Calculated properties

Sr-åkermanite (distrontium magnesium disilicate), (001) slab / r2SCAN / specific surface energy 1.17 J/m2
Bi2BeS4 [P21/c], (010) surface / r2SCAN / specific surface energy 0.25 J/m2
ordered In0.5Al0.5P [No. 33], (320) slab / r2SCAN+rVV10 / specific surface energy 0.92 J/m2
K3SbO4 [No. 2], (01-1) slab / r2SCAN+rVV10 / specific surface energy 0.48 J/m2
YSc2Ge6SbTe12 [No. 2], (100) slab / r2SCAN / specific surface energy 0.23 J/m2
NaCrTiO4 [P21/m], (12-2) surface / r2SCAN / specific surface energy 0.86 J/m2
Sc3Si2S [No. 59], (001) slab / r2SCAN / specific surface energy 0.58 J/m2
Cu2Nb7TcO20F [No. 8], (001) slab / r2SCAN (remark: may be polar) / specific surface energy 1.02 J/m2
Si15BC16 [No. 8], (001) slab / r2SCAN (remark: may be polar) / specific surface energy 3.68 J/m2
BaMgHfSe4 [No. 62], (011) slab / r2SCAN / specific surface energy 0.62 J/m2
Cu4SiP11 [P-4], (100) surface / r2SCAN / specific surface energy 0.79 J/m2
Rb2ZnSiH6 [No. 166], (01-15) slab / r2SCAN / specific surface energy 0.11 J/m2